First-principles data

Al2InGaO6 (R3) | GGA-PBEsol (remark: without LO-TO splitting) | top optical phonon 678 cm-1
Zr5VN6 (No. 12) | r²SCAN (remark: doubtful: it includes the strain energy of another functional's geometry) | energy of formation -1.86 eV/atom
ordered Ge0.25Si0.75 (No. 160), at 1.5 GPa | GW (G₀W₀@PBE) | calculated band gap 1.04 eV
WFeCu2Sb2 (P4mm), +4.5% uniaxial strain along [110] | TPSS | largest spin moment on one atom 2.040 μB